| compound | symmetry | system | theory | remark | result |
|---|---|---|---|---|---|
| Ti2N | P42/mnm | niobium diffusion via vacancies, substitutional on the Ti site, paired with a Ti vacancy, chemical potentials limited by the elemental phases or spontaneous vacancy formation, competing compounds neglected | PBEsol on r2SCAN geometries | the same calculation in r2SCAN missed its lab check; diffusion in real samples may be far faster | activation energy of diffusion with equilibrium vacancies (Ti-rich) 6.76 eV; activation energy of diffusion with equilibrium vacancies (N-rich) 4.55 eV |
| amorphous GaZnO_x (Ga/Zn = 1/1) | - | O atom (bonded to 2 Ga and 1 Zn; 3.99 Å from the defect) at an O vacancy (charge +2; the missing O was bonded to 2 Ga and 2 Zn; nearest metals Ga at 1.8 Å, Ga at 2.0 Å, Zn at 2.1 Å, Zn at 2.6 Å and Zn at 3.4 Å) | r2SCAN meta-GGA | such values missed their lab check; a learned potential made the glass | quadrupole coupling C_Q of ¹⁷O 5.79 MHz; field-gradient asymmetry η 0.19 |
| reaction Ru(acac)3* → Ru(acac)2* + acac* on Al-terminated RuAl(100) precovered with 14.9 Al per nm² | - | 1.61 nm² cell, acac: acetylacetonate | harmonic transition-state theory on optB88-vdW//rev-vdW-DF2 | the same calculation in rev-vdW-DF2 missed its lab check on clean surfaces' barriers; the layer is metastable; may be too fast, as any rise to the separated fragments isn't counted | log10 of the forward rate constant in s⁻¹ (200 °C) 9.9; log10 of the forward rate constant in s⁻¹ (300 °C) 10.5; log10 of the forward rate constant in s⁻¹ (400 °C) 10.9; log10 of the reaction probability per collision from the gas (300 °C) 0.0 |
| amorphous 3:1:1 indium-gallium-zinc oxide | - | O atom (bonded to 3 In at 2.02 to 2.18 Å), pristine structure from quench run 5 | HSE06 on r2SCAN geometries | such values missed their lab check; a learned potential made the glass | quadrupole coupling C_Q of ¹⁷O 3.16 MHz |
| dissociative attachment process e + LaCl2(NiPr2) → Cl⁻ + LaCl(NiPr2) in the gas phase | - | - | B2GP-PLYP-D3(BJ)//ωB97X-D3(BJ) | not checked against measurements | thermochemical threshold energy at 0 K 1.86 eV |
| Ge | - | boron–vacancy pair (B_Ge–V_Ge), μ_tot(q = -2) = 1 μB, μ_tot(q = -3) = 0 μB | HISS | the pair isn't bound at some charges; such values missed their lab check | vertical emission energy if radiative (electron capture at charge -2) 0.07 eV; vertical photoionization energy (electron release from charge -3) 0.35 eV; vertical emission energy if radiative (hole capture at charge -3) 0.72 eV; vertical photoionization energy (hole release from charge -2) 1.00 eV |
| Ir | Fm-3m | substitutional beryllium atom (Be_Ir) | PBEsol on r2SCAN geometries | not checked against measurements | solution energy (against bulk Be) -0.28 eV |
| gaseous TeEt2 | - | name: diethyltellurium | binary-encounter-Bethe (BEB) theory on G0W0 levels//ωB97X-D3(BJ) | this method missed its lab check | peak total electron-impact ionization cross section 18.3 Å² |
| C vacancy near the SiO2/4H-SiC(1-100) interface | - | site coordinated to 4 Si in the 4H-SiC layer, at a distance of 2.1 Å from interface 2 | HSE06 hybrid DFT | one site in one model; the defect moves or rebonds away from this site; this method missed its lab check | transition level above valence band of amorphous SiO2 (+1/0) 4.71 eV; transition level below conduction band of amorphous SiO2 (+1/0) 2.76 eV |
| AlP (space group F-43m) doped with Sn to 1.5×10²¹ cm⁻³ (6.25% substitution of Al) | - | neutral dopants arranged periodically, fixed undoped r2SCAN cell, without spin-orbit interaction | TASK on r2SCAN geometries | the same calculation in HSE06 missed its lab check; the mass is rough, as the band is strongly mixed | optical effective mass of the electrons 0.535 m_e; unscreened plasma energy 1.98 eV |
| dissociation of adsorbed CH3CH(CH3)OH to adsorbed CH3C(CH3)OH and H on Mo(110) with 2.3 preadsorbed acetylacetonate ligands per nm² | - | 1.75 nm² cell, acac: acetylacetonate | rev-vdW-DF2 | this method missed its lab check on clean surfaces' barriers; the layer has a lower arrangement that the search missed; the barrier may be too high, as the path starts above the reactants' lowest state | activation barrier from the adsorbed reactant 1.22 eV; energy of the transition state relative to the gas-phase reactant 0.60 eV |
| gas-phase dissociative ionization e⁻ + InCpCl2 → InCpCl + Cl⁺ + 2 e⁻ | - | - | CCSD(T)//ωB97X-D3(BJ) | not checked against measurements | thermochemical threshold energy at 0 K 16.55 eV |
| amorphous phase of ZnSnO3 | - | reaction Sn-O + NH3 → Sn-NH2 + H-O of one molecule with one Sn-O bond, at one typical 2.06 Å bond of the attacked SnO6 unit, leaving-group O attached to 2 Zn and 2 Sn, its other bonds at 91°, 98° and 104° to this one | r2SCAN+rVV10 | barely checked against measurements; a learned potential made the glass; other bonds change too; probably about 0.2 eV too low, to judge by coupled cluster on molecules; the search is unsure in glasses with a metal; includes the molecule's move from another atom, where it may react more easily; the attacked bond doesn't fully break | activation barrier (from the molecule's lowest state beside the bond) 0.71 eV |
| alpha-Al2O3 | - | nitrogen–copper defect pair (N_O–Cu_i), charge +1, spin 1/2, about C1 symmetry, nucleus: O with 4 Al at 1.89 to 2.12 Å and 1 Cu at 2.04 Å, 2.04 Å from the atom with the most spin | r2SCAN on HSE06 geometries | in a test radical the isotropic part was over 25% off the all-electron value | isotropic ¹⁷O hyperfine coupling a -16.6 MHz; axial ¹⁷O hyperfine coupling b (A∥ = a + 2b) -7.50 MHz |
| c-In2O3 | - | phosphorus interstitial (P_i), charge state +5, free-carrier scattering neglected | PBEsol (partly with r2SCAN force constants) + T-matrix and Boltzmann transport | the same calculation in r2SCAN missed its lab check on dopants that give free carriers; the defect's scattering is probably a little low; rough, as an atom is too loosely held to be harmonic | lattice thermal conductivity at 300 K (1e17 defects/cm³) 12.7 W/(m K); lattice thermal conductivity at 300 K (1e18 defects/cm³) 12.2 W/(m K); lattice thermal conductivity at 300 K (1e19 defects/cm³) 9.31 W/(m K); lattice thermal conductivity at 300 K (1e20 defects/cm³) 4.27 W/(m K) |
| exit-channel complex of the gas-phase Mo(C2H5)Cl3 + Zn(C2H5)2 → Mo(C2H5)2Cl2 + Zn(C2H5)Cl ligand exchange | - | triplet state | ωB97X-D3(BJ) | - | Mo-Cl distance (bond that the reaction breaks) 2.55 Å; Mo-Cl Mayer bond order (bond that the reaction breaks) 0.51; Zn-C distance (bond that the reaction breaks) 4.87 Å; Zn-C Mayer bond order (bond that the reaction breaks) 0.00; Mo-C distance (bond that the reaction forms) 2.09 Å; Mo-C Mayer bond order (bond that the reaction forms) 0.99 |
| gaseous AlHI | - | name: hydridoiodoaluminium | binary-encounter-Bethe (BEB) theory on Hartree-Fock orbitals with an ωB97M-V threshold | this method missed its lab check | peak total electron-impact ionization cross section 9.49 Å² |
| zircon-type ZrSiO4 | - | silicon-site aluminum (Al_Si), charge +1, spin 1, about C2 symmetry, nucleus: Si with 4 O at 1.62 to 1.63 Å, 3.28 Å from the atom with the most spin, mean of 2 alike | r2SCAN on HSE06 geometries | a lower, rearranged state exists | net spin on the atom (in its Voronoi cell) -0.002 electrons |
| monoclinic ZrO2 | P21/c | lanthanum–silicon defect pair (La_Zr–Si_Zr), charge -1, C1 symmetry, local vibrational mode: the 2nd highest of 3, mainly a stretch of O-Si | r2SCAN meta-GGA | its lab check passed, but had no case like this | isotope shift of the harmonic wavenumber (³⁰Si in place of ²⁸Si at the defect's Si) -8.6 cm-1; isotope shift of the harmonic wavenumber (¹⁸O in place of ¹⁶O at an O 1.65 Å from the defect's Si) -19.1 cm-1 |
| Si4O5N2/Si(001) | - | added Cl atom (bonded to 1 Si at 2.04 Å; 2.9 Å into the amorphous Si4O5N2 from the interface) at a Si dangling bond (backed by two N and one O) with added Cl (charge 0; 2.3 Å into the amorphous Si4O5N2 from the interface) in a stack | r2SCAN ΔSCF on HSE06 geometries | atoms' shifts narrowly missed their lab check; one small model of the interface | core-level Cl 2p3/2 binding energy (from the valence band maximum of Si, calibrated to one measured line) 199.37 eV |
| reaction Ru(C2H5)Cp(CO)2* → Ru(C2H4)Cp(CO)2* + H* on Ru(0001) precovered with 10.1 O per nm² | - | slab cell with a surface area of 1.59 nm² | harmonic transition-state theory on rev-vdW-DF2 | this method missed its lab check on clean surfaces' barriers; may be too fast, as any rise to the separated fragments isn't counted | log10 of the forward rate constant in s⁻¹ (200 °C) 6.9; log10 of the forward rate constant in s⁻¹ (300 °C) 8.3; log10 of the forward rate constant in s⁻¹ (400 °C) 9.3 |
| reaction of H2O2 with Ti(OH)2F–OTi(OH)3 (model compound for TiO2) in water that cleaves the Ti–O linkage but not the reagent's O–O bond | - | 3 additional explicit water molecules, 1 M etchant, pathway in which the metal first binds the incoming group | ωB97M-V/SMD//B3LYP-D4 | this method missed its lab check; the metal has fewer neighbors than in many solids, so may react far more easily than its film; the metal may hold too few waters; ωB97M-V's barriers on metals are below measured ones; forms with a further bridge, which can be much lower, were left out | gas-phase electronic part of the Gibbs energy barrier at 25 °C 7.8 kJ/mol; continuum solvation part of the Gibbs energy barrier at 25 °C 51.6 kJ/mol; zero-point part of the Gibbs energy barrier at 25 °C -10.1 kJ/mol; entropic (-TΔS) part of the Gibbs energy barrier at 25 °C 2.7 kJ/mol |
| clean (10-10) facet of AlN | - | ordered monolayer of the thiol C10H5F17S (R-SH → RS* + H*, R = 1H,1H,2H,2H-perfluorodecyl, H* on a surface anion), molecules packed at 2.16 per nm², 1 to a cell | rev-vdW-DF2 | this kind of calculation missed its lab check; such tilts were far too large | tilt of the tails from the surface normal 57 degrees |
| amorphous In-Ga-Zn oxide (In:Ga:Zn = 2:1:3) | - | O atom (bonded to 2 In and 2 Zn; 3.49 Å from the defect) at interstitial H (charge -1; as a hydroxyl; nearest metals Zn at 2.4 Å, Ga at 2.4 Å, In at 2.6 Å, In at 2.8 Å and Zn at 3.0 Å) | HSE06 on r2SCAN geometries | such values missed their lab check; a learned potential made the glass; metals trap two of the electrons, and in HSE06 such forms are almost never as stable as charge +1 | quadrupole coupling C_Q of ¹⁷O 2.13 MHz |